Computed values

Within r2SCAN+rVV10 shifted to the HSE06 gap, K2EuSiSe5 (P21/c) is found to have a calculated offset of the absorption onset above the band gap of 0.07 eV, an absorption threshold for vertical transitions at α = 10 μm⁻¹ of 2.13 eV, a linear absorption coefficient (direct transitions, 589 nm) of 7.9 per μm and an ideal PCE at 0.5 μm absorber thickness (direct transitions only) of 18.7 %.
Within r2SCAN+rVV10 shifted to the HSE06 gap, C12H14ClN3 (P-1) is found to have a calculated offset of the absorption onset above the band gap of 0.02 eV, an absorption threshold for vertical transitions at α = 10 μm⁻¹ of 2.53 eV, a linear absorption coefficient (direct transitions, 589 nm) of 0.00 per μm and an ideal PCE at 0.5 μm absorber thickness (direct transitions only) of 12.6 %.
Within r2SCAN shifted to the HSE06 gap, Sb2O5 (Pbam) is found to have a calculated offset of the absorption onset above the band gap of 0.81 eV, an absorption threshold for vertical transitions at α = 10 μm⁻¹ of 3.99 eV, a linear absorption coefficient (direct transitions, 589 nm) of 2.5 per μm and an ideal PCE at 0.5 μm absorber thickness (direct transitions only) of 11.7 %.
SrSnTa2O7 (I-4m2) was studied in r2SCAN shifted to the HSE06 gap, where its calculated offset of the absorption onset above the band gap equals 2.02 eV, its absorption threshold for vertical transitions at α = 10 μm⁻¹ equals 3.91 eV, its linear absorption coefficient (direct transitions, 589 nm) equals 0.00 per μm and its ideal PCE at 0.5 μm absorber thickness (direct transitions only) equals 0.6 %.